First-principles data

According to optB88-vdW//rev-vdW-DF2, EtCpH(ads) on Ru(0001) (EtCpH: 1-ethylcyclopentadiene) (remark: the same calculation in rev-vdW-DF2 missed its lab check on binding energies) has a harmonic free energy of adsorption at 10 Pa (200 °C) of -0.93 eV, a harmonic free energy of adsorption at 10 Pa (300 °C) of -0.64 eV and a harmonic free energy of adsorption at 10 Pa (400 °C) of -0.34 eV.
At the r2SCAN+rVV10//rev-vdW-DF2 level, SiCl3N(CH3)2 on the Sc/Si-terminated ScSi(010) surface (c < a < b setting) (remark: the same calculation in rev-vdW-DF2 missed its lab check on binding energies; some starts fell apart, so it may be short-lived) shows a harmonic free energy of adsorption at 10 Pa (200 °C) of 0.30 eV, a harmonic free energy of adsorption at 10 Pa (300 °C) of 0.56 eV and a harmonic free energy of adsorption at 10 Pa (400 °C) of 0.82 eV.